First-principles data

Within LDA, AlScInLuO6 in R3, no. 146 is found to have a theoretical minimum direct band gap of 3.574 eV.